DFT results

Compound, Space group, Method, Remark, Result
SrCu2Ga, R-3m, RPBE + Boltzmann transport, the same calculation in r2SCAN missed its lab check, a-axis phonon-limited resistivity at 373 K 14.6 μΩ-cm; c-axis phonon-limited resistivity at 373 K 96.2 μΩ-cm; orientationally averaged phonon-limited resistivity at 373 K 20.4 μΩ-cm
hcp Zn, P63/mmc, RPBE + Boltzmann transport, -, a-axis phonon-limited resistivity at 373 K 9.33 μΩ-cm; c-axis phonon-limited resistivity at 373 K 13.1 μΩ-cm; orientationally averaged phonon-limited resistivity at 373 K 10.3 μΩ-cm
orthorhombic Ni₂Si, -, PBEsol + Boltzmann transport, the same calculation in r2SCAN missed its lab check, "a-axis phonon-limited resistivity at 373 K 22.3 μΩ-cm; electrical resistivity due to phonon scattering at 373 K, current along b 20.0 μΩ-cm; c-axis phonon-limited resistivity at 373 K 24.2 μΩ-cm; orientationally averaged phonon-limited resistivity at 373 K 22.0 μΩ-cm"
BiPd, "P6₃/mmc, No. 194", r2SCAN+SOC + Boltzmann transport, the same calculation in r2SCAN missed its lab check, a-axis phonon-limited resistivity at 373 K 17.0 μΩ-cm; c-axis phonon-limited resistivity at 373 K 21.8 μΩ-cm; orientationally averaged phonon-limited resistivity at 373 K 18.4 μΩ-cm
TiB, "Pnma, No. 62", RPBE + Boltzmann transport, the same calculation in r2SCAN missed its lab check, "a-axis phonon-limited resistivity at 373 K 35.6 μΩ-cm; electrical resistivity due to phonon scattering at 373 K, current along b 14.1 μΩ-cm; c-axis phonon-limited resistivity at 373 K 31.4 μΩ-cm; orientationally averaged phonon-limited resistivity at 373 K 22.9 μΩ-cm"
C14 Os₂Sc, -, r2SCAN + Boltzmann transport, this method missed its lab check; the mean free path is too short for Boltzmann transport to be reliable, a-axis phonon-limited resistivity at 373 K 132 μΩ-cm; c-axis phonon-limited resistivity at 373 K 46.8 μΩ-cm; orientationally averaged phonon-limited resistivity at 373 K 82.3 μΩ-cm
Al₂Zn₂Ca, "I4/mmm, No. 139", r2SCAN + Boltzmann transport, this method missed its lab check, a-axis phonon-limited resistivity at 373 K 10.1 μΩ-cm; c-axis phonon-limited resistivity at 373 K 13.7 μΩ-cm; orientationally averaged phonon-limited resistivity at 373 K 11.1 μΩ-cm
MoP, "P6̄m2, No. 187", PBEsol + Boltzmann transport, the same calculation in r2SCAN missed its lab check, a-axis phonon-limited resistivity at 373 K 14.9 μΩ-cm; c-axis phonon-limited resistivity at 373 K 11.0 μΩ-cm; orientationally averaged phonon-limited resistivity at 373 K 13.3 μΩ-cm
Al₅Ni₂Zr, "I4/mmm, No. 139", RPBE + Boltzmann transport, the same calculation in r2SCAN missed its lab check, a-axis phonon-limited resistivity at 373 K 16.1 μΩ-cm; c-axis phonon-limited resistivity at 373 K 36.4 μΩ-cm; orientationally averaged phonon-limited resistivity at 373 K 19.8 μΩ-cm
Pd5AgP, P4/mmm, r2SCAN+SOC + Boltzmann transport, the same calculation in r2SCAN missed its lab check, a-axis phonon-limited resistivity at 373 K 12.1 μΩ-cm; c-axis phonon-limited resistivity at 373 K 14.3 μΩ-cm; orientationally averaged phonon-limited resistivity at 373 K 12.8 μΩ-cm
cuprostibite (Cu₂Sb), -, PBEsol + Boltzmann transport, the same calculation in r2SCAN missed its lab check, a-axis phonon-limited resistivity at 373 K 10.8 μΩ-cm; c-axis phonon-limited resistivity at 373 K 12.9 μΩ-cm; orientationally averaged phonon-limited resistivity at 373 K 11.4 μΩ-cm
Rh₃Y₂Ge, "R3̄m, No. 166", r2SCAN + Boltzmann transport, this method missed its lab check, a-axis phonon-limited resistivity at 373 K 51.3 μΩ-cm; c-axis phonon-limited resistivity at 373 K 20.7 μΩ-cm; orientationally averaged phonon-limited resistivity at 373 K 34.4 μΩ-cm